beta-Ga2O3 (C2/m), Al on Ga's site next to Ca on Ga's site, charge 0, spin 1/2, on the Ga site with 6 O at a mean 2.00 Å and the Ga site with 6 O at a mean 2.00 Å, about C1 symmetry, nucleus: O with 1 Ga at 1.92 Å, 1 Al at 1.96 Å and 1 Ca at 2.32 Å, with the most spin | HSE06 | a$_{iso}$(¹⁷O) -51.6 MHz | A$_{dip}$(¹⁷O) (A∥ = A$_{iso}$ + 2A_dip) -125 MHz | ¹⁷O quadrupole coupling constant -14.0 MHz | EFG asymmetry parameter η 0.57 | Voronoi atomic spin population ρ 0.835 electrons | integrated s spin density inside the atomic PAW sphere 0.013 electrons
clean (111) surface of rhodium, adsorbed product of the step NH3 → NH2* + H* (NH3 dissociates at a bond to H), coverage = 1.01/nm2 | r2SCAN on r2SCAN+rVV10 geometries (remark: the product may have lower forms) | work function after adsorption 4.67 eV
Ge(110), with one H on each top Ge atom, etch step Cl2(g) → Cl (on a further Ge) + Cl (on the site's own Ge and its neighbour Ge), with the surface's Ge-Ge and Ge-Ge (the named bond) parted (the first reaction of Cl2 near the Ge-Ge chain bond of (*Ge)(*GeH)2GeCl), 1.36 nm² cell | r2SCAN+rVV10 | zero-point contribution to the activation barrier measured from the adsorbed reactant -0.01 eV | zero-point vibrational energy (ZPVE) contribution to the transition state energy relative to isolated reactants 0.01 eV | ZPE correction to the reactant adsorption energy 0.02 eV | ZPE correction to the reaction energy (separated reactants → product) 0.03 eV
TiN (Fm-3m), B step (close-packed, with a triangular microfacet) on the Ti-ended (111) surface, unreconstructed, one layer high, from the vicinal (553) surface with terraces 11.2 Å wide, lowest-energy edge termination in PBEsol at midway chemical potentials, whose least coordinated atom is Ti with 3 neighbours, with 0.67 more N atoms per period than the crystal and its terraces would have | GGA-PBEsol | decrease in step formation energy per step period upon structural relaxation 394 meV | excess broken bonds over the flat terrace per repeat unit of the step edge (bond length ≤ 2.53 Å) 0.00 | translational period parallel to the ledge 2.98 Å | step height 2.43 Å
Si-I, N$_{\mathrm{Si}}$-O$_{\mathrm{i}}$ associate, net spin moment: 1 μB for charge 0, 0 μB for charge -1 | r²SCAN (remark: from an extrapolated curve; such barriers missed their lab check, and real ones can be far lower) | E$_b$,p (classical, CC diagram, q = -1 before capture) 0.24 eV
InN (P63mc), wurtzite structure, in shear on (10-10) along [-12-10], other stresses relaxed | r²SCAN | true shear stress at a shear strain of 1.4% 0.79 GPa | true shear stress at a shear strain of 3.5% 1.97 GPa | true shear stress at a shear strain of 7% 3.84 GPa | true shear stress at a shear strain of 10.5% 5.55 GPa | true shear stress at a shear strain of 14% 7.00 GPa | true shear stress at a shear strain of 17.5% 8.14 GPa
a parallel bilayer of GaSe-type AlSe on SnS2 in AbC BccB stacking, sites lettered from the bottom, anions in capitals, strained to a common lattice | HSE06 on r2SCAN+rVV10 geometries (remark: not checked against measurements) | VBM relative to the vacuum level above (at 0.33 of the way from Γ to K) -6.352 eV | layer 1 character of the valence-band maximum (bottom layer = 1) 6 % | layer 2 character of the valence-band maximum (bottom layer = 1) 94 % | E$_{CBM}$(M) − E$_{vac}$ (top side) -4.977 eV | projected weight of the lowest-energy conduction band state on layer 1 from the bottom 99 % | projected weight of the lowest-energy conduction band state on layer 2 from the bottom 1 %
gas-phase dissociative ionization e⁻ + Co(NH2)(cod) → Co(cod) + NH2⁺ + 2 e⁻, cod: 1,5-cyclooctadiene | ωB97M-V//ωB97X-D3(BJ) (remark: not checked against measurements; spin-contaminated) | 0 K thermochemical threshold energy 14.44 eV
Ruddlesden-Popper Sr$_4$Ti$_3$O$_{10}$ supercell (2 f.u.) in which Pb replaces 2 of the Sr atoms, energetically most favorable arrangement found, stress-free cell (P-1) | r2SCAN+rVV10 (remark: not checked against measurements) | Δr$_{max}$(O) from the ideal site 0.36 Å
a-InGaZnO (In:Ga:Zn = 3:2:1), Ga atom (bonded to 4 O; 3.15 Å from the defect) at an O vacancy with two H 2.1 and 4.1 Å away (charge +2; as one H on metal and a hydroxyl; the missing O was bonded to 1 In and 2 Ga; the metals nearest to the vacant site are Ga at 2.4 Å, In at 2.5 Å, Ga at 2.6 Å, In at 3.2 Å and In at 3.3 Å) | HSE06 on r2SCAN geometries (remark: such values missed their lab check; a learned potential made the glass) | ⁷¹Ga C_Q 27.2 MHz
zircon (ZrSiO$_4$), v$_{\mathrm{Zr}}$-H$_{\mathrm{i}}$ associate, charge -3, atom: O with 1 Si at 1.59 Å and 1 Zr at 2.06 Å, 2.2 Å from the defect | r2SCAN ΔSCF (remark: such values missed their lab check) | O 1s core-level shift (CLS) referenced to the ideal bulk crystal -2.00 eV | O 1s initial-state CLS vs. defect-free bulk -2.03 eV | final-state relaxation contribution to the O 1s BE shift from the perfect-lattice value 0.03 eV
gaseous VO, name: vanadium monoxide | PBE0-D3(BJ)//ωB97X-D3(BJ) | EA_adiab 0.93 eV